Computed values

- interstitial H near the SiO2/Si0.5Ge0.5(001) interface, with Si0.5Ge0.5 strained to match Si, host a-SiO2, depth from interface 1: 0.6 Å, bonded neighbors: 2 Si at q = +1, 1 Si at q = -1: HSE (remark: one site in one model; a metastable level; its rebonding leaves an atom further out short of a bond; this method missed its lab check) trap energy ET − EV for the +1/0 transition, with respect to the Si0.5Ge0.5 valence band 0.27 eV, depth of the (+1/0) level below the Si0.5Ge0.5 conduction band minimum 0.47 eV, +1/0 trap level above the valence band edge of amorphous SiO2 4.29 eV, thermodynamic transition level (+1/0), energy below the conduction band minimum of amorphous SiO2 3.18 eV, trap energy ET − EV for the 0/-1 transition, with respect to the Si0.5Ge0.5 valence band 0.09 eV, depth of the (0/-1) level below the Si0.5Ge0.5 conduction band minimum 0.65 eV